Calculated properties

We ran LDA on Cd2 In1 O8 Sc3 [R3̄m] and found that its volume is 12.8 Å³/atom.
We ran PET-OMat-S (machine-learned potential) on WAl [P-1] and found that its volume is 15.5 Å³/atom.
We ran BLYP on Cl5 Na2 O1 W1 [I4mm] and found that its calculated band gap is 0.00 eV.
We ran HSE06 on CaF2 [Pnma] and found that its calculated smallest direct gap is 10.02 eV. In the lab, CaF2 (fluorite, Fm-3m) shows a smallest direct gap of 11.7 eV (single crystal, Γ15-Γ1 interband transition, above exciton peak, reflection spectra).
When F1 Mg1 O2 Sb1 [P2₁/m] (-2% uniaxial strain along [001]) is calculated with BEEF-vdW, the energy relative to the unstrained cell is 1.422 meV/atom and the uniaxial stress, positive in tension is -1.538 GPa.
We ran r2SCAN on Ni3 W1 [Pm3̄n] and found that its lattice constant a is 4.552 Å, its density is 12.67 g/cm³ and its mean distance to the nearest neighbour is 2.343 Å.
When sodium hexachlorotitanate(IV) [P3̄m1] is calculated with r2SCAN, the formation energy is -1.88 eV/atom.
We ran PBEsol on TaRuAl [I4mm] and found that its bulk modulus is 203 GPa.
When Al2 Se5 [C2/m] (-1% uniaxial strain along [010]) is calculated with rVV10 (remark: without LO-TO splitting), the highest zone-center phonon is 428 cm-1.
We ran SevenNet-0 (machine-learned potential) on Au1 Br1 Ca2 O2 [R3̄m] (-4.5% biaxial strain in the (0001) plane, other dimensions held) and found that its energy relative to the unstrained cell is 37.48 meV/atom and its mean in-plane stress, positive in tension is -7.152 GPa.
When TaFePtPd [I-4m2] (-2% biaxial strain in the (001) plane) is calculated with HSEsol, the magnetic moment is 0.54 μB/atom.
When Rb1 Se3 Si1 Tl1 [P1] is calculated with PBEsol, the mean electronic relative permittivity is 6.089 and the long-wavelength refractive index (mean over directions) is 2.468.